Formula  System  Method  Remark  ΔE for filling V_O with ½N2 (q = 0 → -1, EF = E_CBM, negative if favorable) [eV]  ΔE for filling V_O with ½N2 (q = +2 → -1, EF = E_CBM, negative if favorable) [eV]
substitutional nitrogen impurity (N_O) in low-density (4.75 g cm⁻³) amorphous InGaZnO4  at an O site originally bonded to Ga at 1.82 Å, In at 2.06 Å, In at 2.11 Å  DD-PBE0  a learned potential made the glass; not checked against measurements, and a related check on crystals missed; one site in one model  0.30  -1.30